C49 zirconium disilicide, uniaxial strain ∥ [100]: +0.75% / MACE-MPA-0 (machine-learned potential) / E(ε) − E(0): 0.702 meV atom⁻¹ / stress along the uniaxial loading direction (positive for tension): 1.777 GPa
Sn₄CdSe₅ (space group I4/m, tetragonal), +1.5% (001) biaxial strain / r²SCAN (remark: doubtful: the cells may differ in a second way, such as a distortion that only some of them made, so their differences needn't come from the stated change) / E(ε) − E(0): 2.117 meV atom⁻¹ / average in-plane normal stress (+ tensile, − compressive): 1.526 GPa
La4Pt2Pd2As3P (space group C2), -1% biaxial strain in the (001) plane / MACE-MPA-0 (machine-learned potential) / E(ε) − E(0): 3.063 meV atom⁻¹ / average in-plane normal stress (+ tensile, − compressive): -2.221 GPa
thallium lead iodide (space group Cmcm, orthorhombic), +3.6% (001) biaxial strain / PET-MAD-S 1.6 (machine-learned potential) / E(ε) − E(0): 8.785 meV atom⁻¹ / average in-plane normal stress (+ tensile, − compressive): 0.890 GPa